Calculated properties

[PBEsol ΔSCF on r2SCAN+rVV10 geometries] HfO2(001) (monoclinic, fluorinated, bridging F: 7.6 nm⁻²), C atom (in C4F5; bonded to 2 C and F) of reacted hexafluorobutadiene (split into C4F5 (on Hf and O) and F (on Hf)), coverage 0.95 per nm² (remark: not checked against measurements; one of several forms of this termination; the surface is metastable, as it has a lower form; other products may be lower): core-level C 1s binding-energy shift (relative to C bonded to 2 C and F in gaseous C4F6) = -0.91 eV
[PBE0-D3(BJ)/SMD//B3LYP-D4] the aqueous cleavage of the Sn-O bond of Sn(OH)3-OSn(OH)3 (a cluster model of SnO2) by H3PO4, 1 further explicit water, etchant at 1 mol/L, a path on which the metal first binds the new group (remark: this method missed its lab check; the change with temperature is unreliable; rough, as its top isn't a saddle; the metal has fewer neighbors than in many solids, so may react far more easily than its film; the metal may hold too few waters; ωB97M-V's barriers on metals are below measured ones; forms with a further bridge, which can be much lower, were left out): log10 of the Eyring rate per bond in s⁻¹ (80 °C, 1 mol/L of etchant) = 7.2, log10 of the Eyring rate per bond in s⁻¹ (160 °C, 1 mol/L of etchant) = 8.2
[DD-RSH-CAM] galena (PbS) (Fm-3m), interstitial H (remark: this method missed its lab check): highest stable charge = 1 e, lowest stable charge = 0.00 e
[HSE06] hexagonal GeO2, substitutional boron on the germanium site, net spin 2 μB at charge +1 and 1 μB at charge 0, in a metastable form at charge 0 (remark: the same atoms are lower as another defect): transition level above valence band (+1/0) = 0.65 eV, transition level below conduction band (+1/0) = 4.94 eV
[PBEsol (partly with r2SCAN force constants) + T-matrix and Boltzmann transport] rhombohedral ZnInGaO4 (#160), substitutional tungsten on the indium site, ordered model, charge +2, 1 unpaired electron, no free-carrier scattering, averaged over directions (remark: the same calculation in r2SCAN missed its lab check on dopants that give free carriers; the defect's scattering is probably a little low; leaves out scattering by the defect's spin or reorientation; the change in the bonds probably reaches beyond the atoms calculated; the real, disordered material conducts heat much less well; sensitive to a small gap between the defect's levels): lattice thermal conductivity at 300 K (1e17 defects/cm³) = 22.7 W/(m K), lattice thermal conductivity at 300 K (1e18 defects/cm³) = 22.6 W/(m K), lattice thermal conductivity at 300 K (1e19 defects/cm³) = 21.5 W/(m K), lattice thermal conductivity at 300 K (1e20 defects/cm³) = 16.7 W/(m K), lattice thermal conductivity at 300 K (1e21 defects/cm³) = 8.92 W/(m K)
[PBEsol (partly with r2SCAN force constants) + T-matrix] 4H-SiC, substitutional tantalum on the carbon site, 4H polytype, quasi-cubic (k) C site, charge +1, Ta relaxed off the site (remark: not checked against measurements; the defect's scattering is probably a little low; a charged defect's resonance can depend on the cell's size; from a small supercell, whose images affect the defect strongly): lowest resonant phonon-scattering frequency (sharp or broad, from the scattering phase shifts) = 3.4 THz
[r2SCAN+rVV10//rev-vdW-DF2] SiHI2 adsorbed on Si-terminated TaSi2(10-12) precovered with 11.8 Si per nm², 1.53 nm² cell (remark: the same calculation in rev-vdW-DF2 missed its lab check on clean surfaces): formation energy (against HI(g), SiH4(g) and H2(g)) = -2.70 eV
[HSE06] cubic C (#227), cobalt at a substitutional site, charge -1, spin 1, about C3v symmetry, nucleus: C with 4 C at 1.52 to 1.56 Å, 2.49 Å from the atom with the most spin, mean of 3 alike: principal ¹³C hyperfine value (smallest in size) = -3.33 MHz, principal ¹³C hyperfine value (middle in size) = -5.44 MHz, principal ¹³C hyperfine value (largest in size) = -5.55 MHz, core-polarization part of the isotropic ¹³C hyperfine coupling = 0.56 MHz